DFT results

Rh2Si2U [Fmmm, #69], neutral missing uranium atom (V_U), 30-atom cell, from the pure elements by SOGGA (remark: doubtful: it includes the strain energy of another functional's geometry) -> energy of formation 3.41 eV
As3Cs2 [Fmmm, #69], neutral interstitial cesium (Cs_i), 30-atom cell, Cs-rich by HSE06 (remark: doubtful: it includes the strain energy of another functional's geometry) -> energy of formation 0.73 eV
B6TaTi2 [P-31m, #162], neutral missing boron atom (V_B), 27-atom cell, from the pure elements by PET-OMat-S (machine-learned potential) -> energy of formation 2.19 eV
Cs2Ni3S4 [Fmmm, #69], neutral sulfur-on-nickel antisite defect (S_Ni) (site 2 of 2), 36-atom cell, from the pure elements by r2SCAN -> energy of formation 2.32 eV
Ti4Cu3Al [P4mm], neutral Cu vacancy (site 3 of 3), 32-atom cell, from the pure elements by r2SCAN+D3(BJ)-ATM -> energy of formation 1.33 eV
Y6SiTe3S2 [C2/m], neutral S vacancy, 36-atom cell, from the pure elements by r2SCAN -> energy of formation 5.17 eV
rhombohedral Fe17N3Y2 [R-3m, #166], neutral missing iron atom (V_Fe) (site 2 of 4), 44-atom cell, from the pure elements by r2SCAN -> energy of formation 2.01 eV
Ga4PdSc [P21/m, #11], neutral palladium-on-gallium antisite defect (Pd_Ga) (6-fold site), 24-atom cell, from the pure elements by r2SCAN+SOC (remark: doubtful: it includes the strain energy of another functional's geometry) -> energy of formation -1.00 eV
Cu2RhZn5 [C2/m, #12], neutral rhodium-on-zinc antisite defect (Rh_Zn) (next to 4 Rh and 8 Zn), 32-atom cell, from the pure elements by HSE06 (remark: doubtful: it includes the strain energy of another functional's geometry) -> energy of formation -0.53 eV
CuHf5Sb3 [P63/mcm, #193], neutral missing hafnium atom (V_Hf) (7-fold site), 36-atom cell, from the pure elements by MS-B86bl (remark: doubtful: it includes the strain energy of another functional's geometry) -> energy of formation 1.78 eV
Hf3P [Cmcm], neutral Hf vacancy (10-fold site), 24-atom cell, Hf-rich by r2SCAN -> energy of formation 3.01 eV
NbO4V [C2/c, #15], neutral missing vanadium atom (Va_V), 24-atom cell, from the pure elements by LAK (remark: doubtful: it includes the strain energy of another functional's geometry) -> energy of formation 4.64 eV